formula  symmetry  case  theory  remark  result
alpha-quartz SiO2  P3221  vacancy of O next to a vacancy of Si, charge -1, spin 1/2, about C1 symmetry, nucleus: O with 2 Si at 1.60 to 1.65 Å, 5.05 Å from the atom with the most spin  DD-PBE0 on HSE06 geometries  -  ¹⁷O isotropic hyperfine coupling constant -11.5 MHz; anisotropic ¹⁷O hyperfine coupling constant b (A∥ = a + 2b) -2.99 MHz; ¹⁷O quadrupole coupling constant -6.10 MHz; net spin within the atom's Voronoi cell 0.015 electrons
baddeleyite-type HfO2  -  tungsten interstitial defect, charge +3, spin 1/2, about C1 symmetry, nucleus: O with 1 W at 2.05 Å and 4 Hf at 2.13 to 2.51 Å, 2.05 Å from the atom with the most spin  DD-PBE0 on HSE06 geometries  -  ¹⁷O isotropic hyperfine coupling constant -5.88 MHz; anisotropic ¹⁷O hyperfine coupling constant b (A∥ = a + 2b) -5.30 MHz; ¹⁷O quadrupole coupling constant -3.03 MHz; net spin within the atom's Voronoi cell 0.039 electrons
α-Al2O3  -  substitutional chromium impurity at the aluminum site, charge 0, spin 3/2, about C3 symmetry, nucleus: O with 3 Al at 1.85 to 1.99 Å and 1 Cr at 1.99 Å, 1.99 Å from the atom with the most spin, mean of 3 alike  HSE06 hybrid DFT  -  ¹⁷O isotropic hyperfine coupling constant 1.42 MHz; anisotropic ¹⁷O hyperfine coupling constant b (A∥ = a + 2b) 1.12 MHz; ¹⁷O quadrupole coupling constant 2.47 MHz; electric field gradient asymmetry parameter 0.42; net spin within the atom's Voronoi cell 0.014 electrons; l = 0 projected spin population in the atom's PAW sphere -0.001 electrons
ordered Hf0.5Zr0.5O2  Pc, monoclinic  substitutional gallium impurity at the hafnium site, polar orthorhombic phase, Hf and Zr in alternate (001) planes, charge 0, spin 1/2, about C1 symmetry, nucleus: O with 1 Ga at 2.03 Å, 1 Hf at 2.36 Å and 1 Zr at 2.36 Å, with the most spin  DD-PBE0 on HSE06 geometries  a lower, rearranged state exists  ¹⁷O isotropic hyperfine coupling constant -45.7 MHz; anisotropic ¹⁷O hyperfine coupling constant b (A∥ = a + 2b) -121 MHz; ¹⁷O quadrupole coupling constant -12.7 MHz; net spin within the atom's Voronoi cell 0.804 electrons
rutile SnO2  P42/mnm, tetragonal  vacant tin site, charge -1, spin 1/2, about C1 symmetry, nucleus: O with 1 O at 1.31 Å and 2 Sn at 2.25 to 2.26 Å, 1.31 Å from the atom with the most spin  PBEsol on HSE06 geometries  the state is in doubt  ¹⁷O isotropic hyperfine coupling constant -19.9 MHz; anisotropic ¹⁷O hyperfine coupling constant b (A∥ = a + 2b) -57.4 MHz; ¹⁷O quadrupole coupling constant -12.8 MHz; net spin within the atom's Voronoi cell 0.337 electrons
4H-SiC  P63mc, hexagonal  substitutional oxygen impurity at the carbon site next to a substitutional phosphorus impurity at the silicon site, 4H polytype, charge +2, spin 1/2, on the hexagonal site of C and the quasi-cubic site of Si, about Cs symmetry, nucleus: O with 3 Si at 1.84 Å, part of the defect, 2.62 Å from the atom with the most spin  r²SCAN on HSE06 geometries  in a test radical the isotropic part was over 25% off the all-electron value  ¹⁷O isotropic hyperfine coupling constant -97.3 MHz; anisotropic ¹⁷O hyperfine coupling constant b (A∥ = a + 2b) -10.1 MHz
α-quartz GeO2  P3121  interstitial H, charge 0, spin 1/2, about C1 symmetry, nucleus: O with 2 Ge at 1.74 to 1.76 Å, 3.17 Å from the atom with the most spin  HSE06 hybrid DFT  this charge is never the stable one  ¹⁷O isotropic hyperfine coupling constant -20.5 MHz; anisotropic ¹⁷O hyperfine coupling constant b (A∥ = a + 2b) -1.04 MHz; ¹⁷O quadrupole coupling constant -7.74 MHz; electric field gradient asymmetry parameter 0.58; net spin within the atom's Voronoi cell 0.022 electrons; l = 0 projected spin population in the atom's PAW sphere 0.002 electrons
beta-Si3N4  -  silicon-on-nitrogen antisite defect next to an oxygen interstitial defect, charge 0, spin 1/2, on the N site with 3 Si at a mean 1.74 Å, about C1 symmetry, nucleus: O with 2 Si at 1.63 to 1.65 Å, part of the defect, 2.8 Å from the atom with the most spin  DD-PBE0 on HSE06 geometries  this charge is never the stable one  ¹⁷O isotropic hyperfine coupling constant -18.7 MHz; anisotropic ¹⁷O hyperfine coupling constant b (A∥ = a + 2b) -6.53 MHz; ¹⁷O quadrupole coupling constant -5.47 MHz; net spin within the atom's Voronoi cell 0.045 electrons